{"compound": "Ru(PF₃)₂* → Ru(PF₃)* + PF₃* on the (110) face of CsCl-type RuSi, Ru/Si-terminated, with an Si precoverage of 14.4 per nm²", "system": "0.97 nm² surface supercell", "method": "RPBE//rev-vdW-DF2", "remark": "the barrier may be too high, as the path starts above the reactants' lowest state; the surface itself rearranges; the clean surface was searched harder than the layer; it binds differently on the clean surface; the clean surface's value is doubtful", "ΔΔE_TS (covered − clean, each vs. gas phase) [eV]": -0.91}